Computed values

Within DFT (r2SCAN), the point defect Zr_Sc (site 2 of 3) in monoclinic Sc5Si6 (No. 10) (1 in every 20 substituted) is found to have a density of electronic states g(E) within roughly 0.4 eV on either side of the Fermi level of 0.406 states/eV per atom.
Within r2SCAN+rVV10, tetragonal La2Ni4GeSi3 (No. 115) is found to have a density of electronic states g(E) within roughly 0.4 eV on either side of the Fermi level of 0.597 states/eV per atom.
Within DFT (r2SCAN), the point defect B_i⁰ in trigonal Ti3SiCN (No. 164) (48-atom simulation cell) is found to have a density of electronic states g(E) within roughly 0.4 eV on either side of the Fermi level of 0.355 states/eV per atom.
Within DFT (r2SCAN), the point defect V_Zr⁰ (site 1 of 2) in tetragonal Zr3Pd12In (No. 123) (32-atom simulation cell) is found to have a density of electronic states g(E) within roughly 0.4 eV on either side of the Fermi level of 0.533 states/eV per atom.